r2SCAN predicts that the (11-23) surface of Lu3Bi(BO3)4 [R3] (remark: perhaps lowered by a distortion) has a surface energy per unit area of 1.1 J m-2.